Crystal	Space group	Case	Method	Remark	Result
IrB	Cmcm	-1.5% biaxial strain in the (010) plane	MACE-MPA-0 (machine-learned potential)	-	mean atomic volume 11.2 Å³/atom
WMoGe2Si2	C2/m, #12	at 2.5 GPa	SevenNet-0 (machine-learned potential)	-	mean atomic volume 14.4 Å³/atom
Au2Cr	I4/mmm, #139	+2.4% uniaxial strain along [001]	r2SCAN+SOC	-	density of states within about 0.4 eV of the Fermi energy 0.511 states/eV per atom; highest spin magnetic moment among all atomic sites 3.715 μB; highest atom-resolved orbital moment m_L in absolute value 0.035 μB
ordered inverse spinel magnesium orthotitanate	-	-	r2SCAN meta-GGA	-	theoretical band gap 3.95 eV
C6H8B2Te4	P-1, #2	at 2 GPa	HSE06+D3	-	theoretical band gap 1.89 eV
Al4CuCo5	P4/mmm, #123	-	PBEsol+SOC	-	density of states within about 0.2 eV of the Fermi energy 0.743 states/eV per atom
Cu5Nb3Ti2	P4/mmm, #123	-	PET-OMat-S (machine-learned potential)	-	modulus of rigidity (Hill average) 35.50 GPa; Hill-averaged Young's modulus 98.01 GPa; elastic stiffness coefficient c11 154.0 GPa; elastic stiffness coefficient c12 130.7 GPa; elastic stiffness coefficient c13 123.5 GPa; elastic stiffness coefficient c33 167.8 GPa
Ba3As2S8	P-3m1, #164	-	mBJ	-	hole conductivity effective mass (directional harmonic mean) 0.946 m₀; median energy of optical transitions 6.923 eV
Nb2SrBa3O9	P-3m1, #164	+6.75% shear strain between [0001] and [11-20]	MGGAC	doubtful	hole conductivity effective mass (directional harmonic mean) 2.124 m₀
SnGeO4	Cmmm, #65	-	r2SCAN meta-GGA	without LO-TO splitting	maximum zone-center phonon frequency (no LO-TO splitting) 808 cm^-1
Sc5SiTe4	I4/m, #87	-	HSE06 hybrid DFT	-	density of states within about 0.2 eV of the Fermi energy 0.499 states/eV per atom
Ca2TiSnPN3	Pm	-	HSE06 hybrid DFT	-	mean atomic volume 14.8 Å³/atom
BiSeCl	P21/m	-	DFT-LDA	-	theoretical min. direct gap 1.481 eV
ZrHf5Sc2N8	I4/mmm, #139	at 6 GPa	HSE06 hybrid DFT	-	density of states within about 0.4 eV of the Fermi energy 0.229 states/eV per atom
CuCo3	P63/mmc, #194	-	AM05	-	mean atomic volume 10.5 Å³/atom
Cd5Mg2STe6	Cm, #8	-	HSE06 hybrid DFT	-	theoretical min. direct gap 1.772 eV
Zn4Mg2Se5Te	Cm, #8	-1% biaxial strain in the (100) plane	r2SCAN meta-GGA	-	conduction-band effective mass 0.15 m₀
La3Cu2	I4/mmm	-	SevenNet-l3i5 (machine-learned potential)	doubtful: it relaxed to a cell whose proportions differ from the given one's by over 8%	lowest ω_opt(Γ) (< 0 if imaginary) 36.21 cm^-1
CuFe2Ca2	Immm, #71	-	WC	not the ground state	net magnetic moment μ 0.84 μ_B/atom
Sn3Y2Si2	C2/m, #12	-	HSE06 hybrid DFT	-	E_form -0.42 eV atom⁻¹
Cu2Ba3P4	C2/m, #12	-	optB88-vdW	doubtful	density of states within about 0.2 eV of the Fermi energy 0.393 states/eV per atom
B2 AuTi	Pm-3m, #221	at 7.5 GPa	HSE06 hybrid DFT	-	theoretical band gap 0.00 eV
Hf5N4	I4/m, #87	-	SCAN+rVV10	-	density of states within about 0.2 eV of the Fermi energy 0.402 states/eV per atom
magnesium scandium sulfide thiospinel	-	+3% uniaxial strain along [001], other dimensions held	DFT (PBEsol)	-	ΔE vs. the undeformed cell 5.395 meV/atom; uniaxial tensile stress (negative in compression) 2.858 GPa
Fe7Mn	Fm-3m, #225	-	HSE06 hybrid DFT	-	theoretical band gap 0.00 eV
WLi2F6	P-31m, #162	P-31m order with 67% unlike pairs	OFR2	-	theoretical band gap 0.00 eV
In3Au3Ni3Pd	P3m1, #156	-1.6% biaxial strain in the (0001) plane	SOGGA11	-	mean atomic volume 17.8 Å³/atom
CuZnHgBS4	I-4	-	r2SCAN meta-GGA	-	E_form -0.51 eV atom⁻¹
VTiCSi	P-3m1, #164	-2.4% uniaxial strain along [0001]	HSE06 hybrid DFT	-	theoretical band gap 0.00 eV
LiGeP	R3m	-	PET-OMat-S (machine-learned potential)	-	mean atomic volume 18.8 Å³/atom
ReOsO6	-	free-standing 2D crystal, +0.8% biaxial strain in its plane	PET-OMat-S (machine-learned potential)	-	ΔE vs. the undeformed cell 2.179 meV/atom; average in-plane stress (tensile positive) 2.393 N/m
pyrochlore V2Lu2O7	-	at 6 GPa	SevenNet-0 (machine-learned potential)	-	mean atomic volume 11.0 Å³/atom